With Meep, on r²SCAN with the gap of HSE06, we obtain for Rb₃Ag₂F₆ (rubidium silver fluoride) in C2/c an extinction ratio of the wire-grid polariser at a wavelength of 365 nm of 0.1 dB and a WGP transmittance at 365 nm of 96 %.